Calculated properties

At the PBE0-D3(BJ)/SMD//B3LYP-D4 level, Si(OSiH$_{3}$)F$_{2}$–OSiH$_{3}$ + H2O (aqueous Si–O cleavage assisted by HF, SiO$_{2}$ cluster model) (3 extra explicit H2O, [etchant] = 1 M, associative pathway) (remark: this method missed its lab check; the change with temperature is unreliable) shows a log10 k (Eyring, per bond, k in s⁻¹, 80 °C, 1 M etchant) of 1.9.